Computed values

Q: What does GGA-PBEsol give for the tantalum tin oxide Ta2SnO6 [C2/m]?
A: The effective mass of electrons is 0.90 m₀.

Q: What does GGA-PBEsol give for the barium titanium vanadium oxide BaTiV2O8 [P-3m1]?
A: The effective mass of electrons is 1.03 m₀.

Task: estimate the GLLB-SC result for TlAsP2S6 [P21] (remark: doubtful).
Answer: effective mass of electrons 0.75 m₀

Task: estimate the optB88-vdW result for CaAu2SiSe4 [I222].
Answer: effective mass of electrons 0.27 m₀

Q: What does GLLB-SC give for Pb4H6Cl10Si4 [P-1] (-1.2% uniaxial strain along [100])?
A: The effective mass of electrons is 1.07 m₀.

Task: estimate the HSE result for the lithium strontium gold oxide LiSr2AuO4 [P4/mmm].
Answer: effective mass of electrons 0.94 m₀

Q: What does DFT-LDA give for K3Rb3H4F2 [C2]?
A: The effective mass of electrons is 0.60 m₀.

Q: What does r2SCAN+D4 give for C6H5BrN2 [P-1] (remark: doubtful)?
A: The effective mass of electrons is 7.31 m₀.

Task: estimate the r2SCAN+D3(BJ) result for the tungsten sulfide WS2 [P-6m2] (at 4.5 GPa).
Answer: effective mass of electrons 0.54 m₀

Q: What does DFT-LDA give for cubic CaSiO3 perovskite [Pm-3m] (at 3 GPa)?
A: The effective mass of electrons is 0.43 m₀.

Q: What does GGA-PBEsol give for Cs6O2ClBr [Cmmm]?
A: The effective mass of electrons is 0.35 m₀.

Q: What does rVV10 give for C6H8Cl2N2Pd [P2/c] (+2% biaxial strain in the (010) plane, other dimensions held)?
A: The effective mass of electrons is 1.70 m₀.

Q: What does GGA-PBEsol give for the strontium hafnium oxide Sr4Hf3O10 [I4/mmm]?
A: The effective mass of electrons is 0.48 m₀.

Task: estimate the PBEsol+D3(BJ) result for HgPbZnCdS4 [Cm].
Answer: effective mass of electrons 0.36 m₀

Q: What does r²SCAN give for wurtz-kesterite Ag2ZnSiS4 (+1% uniaxial strain along [001])?
A: The effective mass of electrons is 0.22 m₀.

Task: estimate the TM result for C16H12N2O8PtS4 [P-1].
Answer: effective mass of electrons 1.36 m₀